DFT results

Within HSE06@PBE, a two-dimensional crystal of ordered Sb2Se1.5Te1.5 (Cm) (layer count 1) is found to have a calculated band gap of 1.0 eV. In the lab, bulk Sb2Se1.5Te1.5 (alloy) shows an optical gap of 0.09 eV (optical properties).
Within HSE06@PBE, a sheet of Bi2BrCl5 is found to have a calculated band gap of 4.2 eV.